Simulation summary

At the r²SCAN level, an O vacancy holding one H in amorphous InGaZnO4 of low density (5.24 g/cm³) (charge -1, with H bonded to Zn at 1.65 Å, Ga at 1.96 Å, and 2.52 Å from the nearest O) (remark: a learned potential made the glass; this method's wavenumbers just missed their lab check) shows a largest harmonic wavenumber of the hydrogen vibrations of 1453 cm-1 and a H Bader charge of -0.48 e.

According to DFT-LDA, AlN in the wurtzite structure with 12.5% Mg and 12.5% Hf cation substitution and sequential dopant filling of adjacent basal planes (fully relaxed Al36Mg6Hf6N48 supercell) (remark: the same calculation in r2SCAN+rVV10 missed its lab check) has an electromechanical coupling coefficient k_t² of 6.9 %.

According to r2SCAN-D4//ωB97X-D3(BJ), the gas-phase dissociative electron attachment e⁻ + InMe2(CH2Ph) → InMe2 + CH2Ph⁻ (remark: not checked against measurements) has a thermodynamic threshold energy at 0 K of 1.17 eV.

At the ωB97M-V//ωB97X-D3(BJ) level, the gas-phase dissociation TaCl4(OiPr) → TaCl3(OiPr) + Cl (remark: not checked against measurements) shows a BDE at 0 K of 3.85 eV.

According to ωB97M-V//ωB97X-D3(BJ), gaseous HN3 (name: hydrazoic acid) has a N 2p character of the orbital vacated on vertical ionization of 99 % and a r_rms of the orbital vacated on vertical ionisation of 1.4 Å.

According to rev-vdW-DF2//r2SCAN+rVV10, the etch step *AlCl + *OH + HF(g) + HF(g) → *AlCl-F + HF(g) + H2O(g) (HF turning OH into H2O, with a second HF as the proton's relay) on chlorinated (0001) surface of α-Al2O3 bearing 5.1 terminal chlorine atoms and 5.1 bridging OH groups per square nanometer (supercell cross-section 1.37 nm²) (remark: not checked against measurements; includes a rearrangement after desorption; the product is barely a minimum) has an energy cost of releasing both volatile products from the surface into the gas phase of -0.45 eV.

At the HSE level, monoclinic (P21/c) ZrO2 with Y on 12.5% and Ti on 6.25% of cation sites and compensating vacancies on 3.12% of O sites (zero stress, one Zr26Y4Ti2O62 special quasirandom structure (SQS)) (remark: not checked against measurements) shows a short lattice constant of the pseudocubic cell of 5.196 Å, an intermediate pseudocubic lattice constant of 5.210 Å and a longest pseudocubic lattice constant of 5.333 Å.

According to r²SCAN, an O vacancy in amorphous In-Ga-Zn oxide (In:Ga:Zn = 3:1:2) (mean over O sites bonded to 1 Ga + 3 Zn) (remark: a learned potential made the glass; not checked against measurements) has an energy referenced to the average over O sites, charge +2 of 0.21 eV.

At the r2SCAN+rVV10 level, wurtzite Al0.67Sc0.33N with La on 16.7% of the cation sites ((0001) film at 0% biaxial strain, one quasi-random Al24Sc16La8N48 cell, single domain) (remark: not checked against measurements) shows an e33 piezoelectric coefficient of 2.09 C m⁻², an e31 piezoelectric coefficient of -0.72 C m⁻², an e15 piezoelectric coefficient of -0.51 C m⁻² and an effective thin-film piezoelectric coefficient e31,f of -1.94 C m⁻².

According to ωB97X-D3(BJ), gaseous HfCl3(OPh) (name: trichloro(phenoxo)hafnium) has a distance between the central Hf atom and a coordinating Cl atom of 2.333 Å, an internuclear separation R(Hf–O) of 1.888 Å, a ∠Cl–Hf–Cl of 110 degrees and a bond angle ∠(Cl–Hf–O) of 109 degrees.

According to CCSD(T)//PBE0-D3(BJ), the gas-phase reaction SbH2(NMe2) → SbH3 + MeN=CH2 (remark: not checked against measurements) has a ΔH‡_298K for a single step of 287.0 kJ mol⁻¹.

According to scalar-relativistic r2SCAN, a pair of neutral Ca and Mn atoms in vacuum (pair potential normalized to the Coulomb repulsion of the bare nuclei, lowest electronic state obtained) (remark: not checked against measurements) has a screening function χ at an internuclear separation of 1.8 Å of 0.000481, a screening function χ at an internuclear separation of 2 Å of 0.000282, a screening function χ at an internuclear separation of 2.2 Å of 0.000176, a screening function χ at an internuclear separation of 2.4 Å of 8.71e-05, a screening function χ at an internuclear separation of 2.6 Å of -3.89e-05 and a screening function χ at an internuclear separation of 2.8 Å of -0.000102.

According to r²SCAN, an adsorbed Si atom on Si-terminated RhSi(001) (MnP structure) (lowest-energy termination, no surface reconstruction) (remark: not checked against measurements; its lowest form is Si vacancy plus 2 × Si adatom; a lower form of the defect may exist; this ideal face wouldn't be stable in equilibrium) has a Vineyard hopping prefactor ν, [010] direction of 31 THz and a magnitude of the imaginary mode frequency at the saddle point for the hop along [010] of 4.4 THz.

According to ωB97M-V//ωB97X-D3(BJ), the post-reaction complex of the ligand exchange WO2Cl2 + Al(CH3)3 → WO2(CH3)Cl + Al(CH3)2Cl in the gas phase (singlet spin state) (remark: not checked against measurements) has a H(298 K) − ΣH(free reactants, 298 K) of -163.9 kJ mol⁻¹.

At the rev-vdW-DF2//r2SCAN+rVV10 level, the reaction N-H* + SiMe(NMe2)3 → N-SiMe(NMe2)2* + HNMe2 (SiMe(NMe2)3 = tris(dimethylamino)(methyl)silane) on amorphous Si3N4 with 4.3 NH2 and 4.3 NH per nm² (1.16 nm² cell) (remark: not checked against measurements; its edge-sharing tetrahedra may be unusually reactive; one patch of a glass that a learned potential made; the slab has a lower form) shows an energy of the adsorbed products relative to the separated reactants of -0.92 eV, a reaction energy between isolated reactants and isolated products of -0.49 eV and a by-product desorption energy of 0.43 eV.

According to r²SCAN, a Zn atom (neighbours O at 1.92, 1.94, 1.96 and 2.02 Å; nearest metal Ga at 2.70 Å; 2.36 Å from the defect) at interstitial H (charge 0; as H on metal; nearest metals Zn at 1.7 Å, Zn at 1.7 Å, Zn at 2.4 Å, Ga at 3.0 Å and Ga at 3.3 Å) in amorphous Ga-Zn oxide (Ga:Zn = 1:5) (remark: a learned potential made the glass; this form is never the stable one in HSE06) has an integrated s spin density within the atom's PAW sphere of -0.002 electrons, a p spin population ρp inside the atom's PAW sphere of -0.002 electrons and an on-site d spin population (PAW sphere) of 0.002 electrons.

At the r2SCAN+rVV10//rev-vdW-DF2 level, atomic carbon overlayer on the tungsten (110) surface (cell cross-section 1.14 nm^2) shows a mean energy of formation per adsorbate from CH4(g) and H2(g) at 0.9 per nm² of 0.68 eV and a mean energy of formation per adsorbate from CH4(g) and H2(g) at 3.5 per nm² of 0.69 eV.

At the r2SCAN on HSE06 geometries level, the germanium-nitrogen pair (Ge(Si)–N(i)) in Si (charge 0, spin 1/2, about Cs symmetry, nucleus: Si with 4 Si at 2.37 to 2.46 Å, 3.31 Å from the atom with the most spin) shows a net spin within the atom's Voronoi cell of 0.047 electrons.

According to HISS, a single N-for-O substitution in an amorphous oxide with cation composition In:Ga:Zn = 1:1:2 (fourfold O site in the pristine host, with Ga at 1.83 Å and Zn at 1.95, 1.97 and 2.05 Å) (remark: a learned potential made the glass; not checked against measurements, and a related check on crystals missed; one site in one model) has a ΔE for filling V_O with ½N2 (q = 0 → -1, EF = E_CBM, negative if favorable) of -0.70 eV and a ΔE for filling V_O with ½N2 (q = +2 → -1, EF = E_CBM, negative if favorable) of -2.09 eV.

At the GGA-PBEsol level, Cl on O's site in a stack of amorphous Al2O3 between TaN(001) electrodes with 4.8 more O per nm² (2.0 Å from the electrode's outer plane at interface 1, at a site bonded to 2 Al + 1 Ta, 8.0×10¹³ per cm²) (remark: one site in one model; only its sign was checked against measurements) shows a shift in electron barrier height (positive if the EWF increases) of -0.14 eV.

At the optB86b-vdW on r2SCAN geometries level, migration of the cobalt interstitial in hexagonal TiB2 in No. 191 (remark: not checked against measurements) shows a migration energy in the (001) plane of 0.21 eV and an activation energy for migration in three dimensions of 1.76 eV.

According to r2SCAN with HSE06 band edges, the palladium interstitial in ZnO (remark: a lower state may be missing) has a zero-phonon energy for electron capture at a centre of charge +2 of 1.60 eV, a reorganization energy for electron capture by the q = +2 defect of 1.38 eV, an average phonon energy for electron capture in charge state +2 of 28 meV and a classical activation energy for non-radiative electron capture by a centre of charge +2 of 0.01 eV.

At the RPBE//rev-vdW-DF2 level, Si-precovered Mo(110) (14.3 Si per nm²) with adsorbed MoOI3 (cell cross-section 1.12 nm^2) (remark: the same calculation in rev-vdW-DF2 missed its lab check on clean surfaces; an adsorbed state may be short-lived) shows a ΔE_ads relative to the clean surface (positive = weaker adsorption) of 3.26 eV.

According to r2SCAN+rVV10, Rh ad-cluster of 6 atoms on Ta(110) (adsorbed without reacting with the surface) (remark: this method missed its lab check) has an energy of the heaped or upright form less the flat-lying form of 3.45 eV.

According to ωB97M-V//r2SCAN+rVV10, the reaction Al(HCOO)* + F* + HCOOH(g) → Al(HCOO)2* + HF(g) at the added Al atom (originally bonded to 5 F) on α-AlF3(01-12) with one added AlF3 unit (1.92 nm² cell) (remark: not checked against measurements; a state may be metastable) has a reaction energy of the ligand uptake step of -0.88 eV.

At the r2SCAN+rVV10 level, the reaction WF6 → WF5* + F* on bare Ru(0001) slab (simulation cell cross-section 1.01 nm²) shows a Bader partial charge on the reacting Ru atom in the transition-state structure of -0.15 e, a Bader partial charge on the reacting W atom in the transition-state structure of 2.65 e and a Bader partial charge on the reacting F atom in the transition-state structure of -0.68 e.

At the harmonic transition-state theory on RPBE//rev-vdW-DF2 level, the reaction Ir(CO)* → Ir* + CO* on Ir(111) shows a log10 k_fwd (s⁻¹) at 200 °C of 4.7, a log10 k_fwd (s⁻¹) at 300 °C of 6.0, a log10 k_fwd (s⁻¹) at 400 °C of 7.0 and a base-10 logarithm of the per-site reverse rate constant in s⁻¹ at 300 °C and unit coverages of 8.7.

At the optB88-vdW//PBE0-D3(BJ) level, the gas-phase reaction Al(CH3)Br2 → Al(CH3)Br + Br (remark: not checked against measurements) shows a reaction enthalpy ΔrH at T = 298 K of 403.1 kJ mol⁻¹.

At the r²SCAN level, an In atom (neighbours O at 2.12, 2.13, 2.19, 2.22 and 2.26 Å; nearest metal Ga at 2.98 Å; 2.14 Å from the defect) at an O vacancy (charge +1; the missing O was bonded to 3 In; nearest metals In at 2.1 Å, In at 2.1 Å, In at 2.1 Å, Ga at 3.5 Å and In at 3.8 Å) in amorphous In-Ga-Zn-O (In:Ga:Zn = 3:1:1) (remark: a learned potential made the glass; this form is never the stable one in HSE06) shows an integrated s spin density within the atom's PAW sphere of 0.025 electrons, a p spin population ρp inside the atom's PAW sphere of 0.023 electrons and an on-site d spin population (PAW sphere) of 0.006 electrons.

Measurements on SiC (4H, P63mc) find a defect level above the valence band of 300 meV, or 0.3 eV (for B, acceptor, shallowest level) and a defect level above the valence band of 0.65 eV (for B, acceptor, deep boron level). According to HSE, boron at the silicon position in 4H-SiC (site 2b, first coordination shell 4 × C, average site–C distance 1.89 Å) (remark: may be too deep; the host's gap may be too narrow; not checked against measurements) has a transition level ε(0/-) measured from the VBM of 0.32 eV and a transition level ε(0/-) measured down from the CBM of 2.82 eV.

At the harmonic transition-state theory on RPBE//rev-vdW-DF2 level, SiHCH2CHCH2(ads) → SiCH2CHCH2(ads) + H(ads) on Si-terminated NiSi2(111) shows a log10 k_fwd (s⁻¹) at 200 °C of 5.9, a log10 k_fwd (s⁻¹) at 300 °C of 7.1, a log10 k_fwd (s⁻¹) at 400 °C of 8.0 and a base-10 logarithm of the per-site reverse rate constant in s⁻¹ at 300 °C and unit coverages of 8.2.

At the RPBE level, N interstitial at the 1/2⟨111⟩ edge dislocation in cubic Fe in No. 229 (slip vector 1/2⟨111⟩ on (110), line sense along ⟨112⟩, one defect per 7.0 Å of dislocation length) (remark: the same calculation in r2SCAN missed its lab check; functionals differ widely in iron; may be wrong, to judge by measurements) shows a binding energy to the dislocation (positive = attractive) of 0.56 eV.